{"compound": "tetragonal Hf3Rh2C2", "space_group": "No. 139", "method": "r2SCAN", "zz component of the Rh electric-field-gradient tensor in its principal axis system [×10²¹ V/m²]": -9.96, "EFG asymmetry (Rh)": 0.00, "zz component of the C electric-field-gradient tensor in its principal axis system [×10²¹ V/m²]": 0.98, "EFG asymmetry (C)": 0.00}
{"compound": "orthorhombic RbK2InSb2", "space_group": "No. 72", "method": "r2SCAN+rVV10", "zz component of the Rb electric-field-gradient tensor in its principal axis system [×10²¹ V/m²]": -6.68, "EFG asymmetry (Rb)": 0.25, "Rb quadrupolar coupling constant CQ (absolute value) [MHz]": 21.6, "highest zero-field quadrupole resonance frequency of the Rb nuclei [MHz]": 10.9, "zz component of the K electric-field-gradient tensor in its principal axis system [×10²¹ V/m²]": -2.34, "EFG asymmetry (K)": 0.40}
{"compound": "monoclinic BaSr5Ag", "space_group": "No. 11", "method": "r2SCAN", "zz component of the Ba electric-field-gradient tensor in its principal axis system [×10²¹ V/m²]": -3.69, "EFG asymmetry (Ba)": 0.19, "Ba quadrupolar coupling constant CQ (absolute value) [MHz]": 21.1, "highest zero-field quadrupole resonance frequency of the Ba nuclei [MHz]": 10.6, "zz component of the Ag electric-field-gradient tensor in its principal axis system [×10²¹ V/m²]": -2.58, "EFG asymmetry (Ag)": 0.14}
{"compound": "tetragonal Ba4ZnBi4", "space_group": "No. 137", "method": "r2SCAN+rVV10", "zz component of the Ba electric-field-gradient tensor in its principal axis system [×10²¹ V/m²]": 2.61, "EFG asymmetry (Ba)": 0.78, "Ba quadrupolar coupling constant CQ (absolute value) [MHz]": 14.9, "highest zero-field quadrupole resonance frequency of the Ba nuclei [MHz]": 8.17, "zz component of the Zn electric-field-gradient tensor in its principal axis system [×10²¹ V/m²]": 0.75, "EFG asymmetry (Zn)": 0.00}
{"compound": "triclinic Ca2FeAl2Si4BO16", "space_group": "No. 2", "method": "r2SCAN+U", "zz component of the Fe electric-field-gradient tensor in its principal axis system [×10²¹ V/m²]": 3.38, "EFG asymmetry (Fe)": 0.58, "zz component of the B electric-field-gradient tensor in its principal axis system [×10²¹ V/m²]": -0.93, "EFG asymmetry (B)": 0.63, "B quadrupolar coupling constant CQ (absolute value) [MHz]": 0.912, "highest zero-field quadrupole resonance frequency of the B nuclei [MHz]": 0.485}
{"compound": "hexagonal Yb2Sn", "space_group": "No. 194", "method": "r2SCAN", "zz component of the Sn electric-field-gradient tensor in its principal axis system [×10²¹ V/m²]": 2.20, "EFG asymmetry (Sn)": 0.00}
{"compound": "hexagonal ZrOsGe", "space_group": "No. 189", "method": "r2SCAN", "zz component of the Zr electric-field-gradient tensor in its principal axis system [×10²¹ V/m²]": -3.49, "EFG asymmetry (Zr)": 0.34, "Zr quadrupolar coupling constant CQ (absolute value) [MHz]": 14.9, "highest zero-field quadrupole resonance frequency of the Zr nuclei [MHz]": 4.36}
{"compound": "monoclinic Ca4AsBr5", "space_group": "No. 12", "method": "r2SCAN+rVV10", "zz component of the As electric-field-gradient tensor in its principal axis system [×10²¹ V/m²]": 1.12, "EFG asymmetry (As)": 0.68, "As quadrupolar coupling constant CQ (absolute value) [MHz]": 8.46, "highest zero-field quadrupole resonance frequency of the As nuclei [MHz]": 4.55}